First-principles data

According to r2SCAN+SOC, a neutral Zr vacancy (11-fold site) in triclinic Zr₃Pd₄Sb₄ (P1) (supercell size: 33 atoms, reference: pure elements) (remark: doubtful: it includes the strain energy of another functional's geometry) has an energy of formation of 2.94 eV.
At the HSE06+D3(BJ) level, neutral Sn on the Se site (site 1 of 4) in trigonal SnPtSe₄ (P3̄m1) (supercell size: 48 atoms, reference: pure elements) (remark: doubtful: it includes the strain energy of another functional's geometry) shows an energy of formation of 0.43 eV.
According to DFT-r2SCAN, neutral Au on the Ca site in tetragonal CaMg₂Au₂ (P4/mmm) (supercell size: 30 atoms, reference: pure elements) (remark: doubtful: the cell's symmetry or starting geometry may have kept it from a lower structure) has an energy of formation of 2.58 eV.
At the DFT-r2SCAN level, a neutral Nb vacancy in tetragonal Cs₂NbBr₂I₄ (I4/mmm) (supercell size: 36 atoms, reference: pure elements) shows an energy of formation of 4.25 eV.
According to DFT-r2SCAN, a neutral Pt vacancy (site 2 of 4) in Nb2CrPt9 (P4/mmm) (24-atom cell, from the pure elements) has an energy of formation of 1.87 eV.
At the DFT-HSE06 level, neutral C on the N site in rhombohedral Nb₆C₃N (R3) (supercell size: 40 atoms, reference: pure elements) (remark: doubtful: it includes the strain energy of another functional's geometry) shows an energy of formation of 1.13 eV.
According to r2SCAN+rVV10, a neutral Mn vacancy in tetragonal MnNi₅P (P4/mmm) (supercell size: 28 atoms, reference: pure elements) has an energy of formation of 3.24 eV.
At the DFT-PBEsol level, neutral P on the Hg site in monoclinic AgHgPS₄ (Pc) (supercell size: 28 atoms, reference: pure elements) shows an energy of formation of 1.94 eV.
According to DFT-HSE06, a neutral Mg vacancy (11-fold site) in rhombohedral Mg₈ScPt₆ (R3̄) (supercell size: 30 atoms, reference: pure elements) (remark: doubtful: it includes the strain energy of another functional's geometry) has an energy of formation of 2.15 eV.
At the PET-OMat-S (machine-learned potential) level, a neutral Rh vacancy (site 1 of 3) in Ir2Rh3 (P-1) (30-atom cell, Rh-rich) shows an energy of formation of 1.87 eV.
At the DFT-PBEsol level, neutral interstitial Ti in trigonal Ti₆N₂O (P3̄1m) (supercell size: 27 atoms, reference: pure elements) shows an energy of formation of 4.87 eV.
At the DFT-PBEsol level, a neutral Mg vacancy (next to 1 Ga, 10 Mg and 1 Sn) in hexagonal Mg₁₄GaSn (P6̄m2) (supercell size: 32 atoms, reference: pure elements) shows an energy of formation of 0.75 eV.
At the r2SCAN+D3(BJ)-ATM level, a neutral Al-on-Ge antisite in Y3Al4Ge2 (P31m) (27-atom cell, from the pure elements) shows an energy of formation of 0.87 eV.
According to r2SCAN+rVV10, the neutral N interstitial in hexagonal Ba₄SrIn₆ (P6̄m2) (supercell size: 33 atoms, reference: pure elements) has an energy of formation of -0.82 eV.
At the PET-OMat-S (machine-learned potential) level, a neutral Cr vacancy in WCrCo2 (P4/mmm) (32-atom cell, from the pure elements) shows an energy of formation of 1.97 eV.
At the DFT-HSE06 level, a neutral Sn vacancy (next to 4 Si) in tetragonal Sn₃GeSi₂ (I4̄m2) (supercell size: 30 atoms, reference: pure elements) (remark: doubtful: it includes the strain energy of another functional's geometry) shows an energy of formation of 2.76 eV.